Computed values

Crystal	Space group	Functional	Field gradient Vzz at N [10²¹ V/m²]	Asymmetry η of the gradient at N	Frequency of ¹⁴N's highest NQR line [MHz]
Al₂(CN₂)I₄	C2/m	r²SCAN+D4	-3.29	0.61	1.465